First-principles data

At the scalar-relativistic r2SCAN level, a two-atom system of uncharged Cl and La in free space (lowest state found, V(r)/(Z_1Z_2e²/4πε_0r)) (remark: not checked against measurements; r2SCAN's free La atom has a configuration that isn't the lowest in CCSD(T)) shows a screening function (1 Å apart) of 0.0120, a screening function (1.1 Å apart) of 0.00895, a screening function (1.2 Å apart) of 0.00651, a screening function (1.3 Å apart) of 0.00467, a screening function (1.4 Å apart) of 0.00331 and a screening function (1.5 Å apart) of 0.00225.
According to scalar-relativistic r2SCAN, an isolated pair of neutral P and Lu atoms (lowest electronic state found, the interaction energy over the bare nuclei's repulsion) (remark: not checked against measurements) has a screening function (2 Å apart) of -0.000275 and a screening function (2.2 Å apart) of -0.000435.